{"formula": "MoWPt4", "sg": "C2/m", "case": "-0.8% biaxial strain in the (100) plane", "xc": "GGA-PBEsol", "D(E) averaged from about 0.2 eV below to about 0.2 eV above EF [states/eV per atom]": 0.555, "E_strain [meV per atom]": 3.980, "mean in-plane stress (negative in compression) [GPa]": -5.428}
{"formula": "B₂Al₁₀AsP₇Sb₄", "sg": "Cm, no. 8", "xc": "r²SCAN", "ΔHf [eV/atom]": -0.26}
{"formula": "IrMn₅", "sg": "P4/mmm, no. 123", "xc": "PBEsol+DMFT", "max. long-lived d moment (PM state) [μB]": 2.312, "maximum instantaneous local moment of a d shell [μB]": 2.874}
{"formula": "Ta₂Ti₂Se₇Te", "sg": "Pm, no. 6", "case": "under biaxial strain of -3% in the (001) plane", "xc": "r2SCAN+D3(BJ)", "computed bandgap [eV]": 0.00}
{"formula": "rocksalt neptunium monoselenide", "xc": "GGA-PBEsol", "D(E) averaged from about 0.2 eV below to about 0.2 eV above EF [states/eV per atom]": 3.468, "mean Fermi speed [10⁵ m/s]": 1.042, "spin polarisation in the vicinity of the Fermi level [%]": 82.76, "modulus of rigidity (Hill average) [GPa]": 43.03, "polycrystalline Young's modulus (Hill) [GPa]": 111.3, "elastic constant C11 [GPa]": 263.1}
{"formula": "Zr₂S₃Se", "case": "two-dimensional crystal", "xc": "r²SCAN", "valence band maximum below the vacuum level [eV]": 6.46}
{"formula": "Ti₂Ca₂O₅", "sg": "P4/mmm, no. 123", "xc": "OFR2", "D(E) averaged from about 0.2 eV below to about 0.2 eV above EF [states/eV per atom]": 0.320}
{"formula": "KHCl2", "sg": "R-3m", "xc": "GGA-PBEsol", "B0 [GPa]": 12}
{"formula": "Cu₈Pd", "sg": "I4/mmm, no. 139", "case": "under uniaxial strain of +2.4% in the [001] direction, other dimensions fixed", "xc": "r²SCAN", "mean NN distance [angstrom]": 2.523, "minimum first-shell distance around Pd [angstrom]": 2.591, "largest Pd–ligand distance in the first coordination shell [angstrom]": 2.623}
{"formula": "AgF₂H", "sg": "R3̄m, no. 166", "case": "under biaxial strain of +1% in the (0001) plane", "xc": "rSCAN", "electron band mass [m_0]": 0.56}
{"formula": "CuW₂", "sg": "P6₃/mmc, no. 194", "xc": "GGA-PBEsol", "D(E) averaged from about 0.2 eV below to about 0.2 eV above EF [states/eV per atom]": 0.588}
{"formula": "PtRuBaO₆", "sg": "P3̄1m, no. 162", "xc": "TM", "remark": "doubtful: it includes the strain energy of another functional's geometry", "ΔHf [eV/atom]": -1.27}
{"formula": "FeBaSbO₆", "sg": "P312, no. 149", "case": "AFM, alternating (0001) planes", "xc": "OFR2", "maximum local spin moment [μB]": 2.284}
{"formula": "Cd₄Pb₆Se₄TeS₅", "sg": "Pm, no. 6", "case": "ε_[100] = -1.5%, uniaxial", "xc": "r²SCAN", "atomic volume [Å³ per atom]": 25.8}
{"formula": "H₆SeSBr₂", "sg": "R3m, no. 160", "case": "under biaxial strain of -0.5% in the (0001) plane", "xc": "MACE-MPA-0+D3(BJ) (machine-learned potential)", "E_strain [meV per atom]": 0.065, "mean in-plane stress (negative in compression) [GPa]": -0.124}
{"formula": "LaFe2Ge", "sg": "P63/mmc", "xc": "HSE06", "remark": "doubtful: the cell isn't fully relaxed", "elastic constant C13 [GPa]": 30.26, "elastic constant C33 [GPa]": 98.34, "elastic constant C44 [GPa]": 24.45, "maximum local spin moment [μB]": 2.958, "polycrystalline Poisson's ratio ν (Hill average)": 0.261, "longitudinal wave velocity of the polycrystalline aggregate [km/s]": 4.378}